crystal & case & method & average Al–Ti bond length between deposited atoms and the substrate [angstrom] & average Ni–Ti bond length between deposited atoms and the substrate [angstrom] \\
\hline
single Ti adsorbate per surface cell on the (110) surface of CsCl-type NiAl & 93 Å² surface supercell & r2SCAN & 2.65 & 2.27 \\